Computed values

| Crystal | System | Theory | Remark | Mean length of the stretching bonds [Å] | Cartesian force constant between the bond's two atoms (along the bond) [eV/Å²] | Share of the named motion in the band [%] |
|---|---|---|---|---|---|---|
| α-cristobalite SiO2(101) with 4.9 single silanols per nm² | band of the Mo-O stretch of O bonded to Mo (the higher in wavenumber of 2 such; one mode per cell) at the reacting site after the step O-SiMe3* + MoO2Cl2 → O-MoO2Cl* + SiMe3Cl (earlier: SiMe3(NMe2) binds at O-H and loses NMe2 as HNMe2), 1.6 nm² cell | r2SCAN+rVV10 | the product may have lower forms | 1.674 | 51.4 | 68 |